First-principles data

A hydrogen substitutional on oxygen (3-fold site) in YSeO3F [P21/c, #14] (1/12 substitution) was studied in HISS, where its computed widest gap near the Fermi level equals 2.366 eV, its computed gap between filled and empty levels equals 2.366 eV and its net spin moment of the cell equals 1 μB.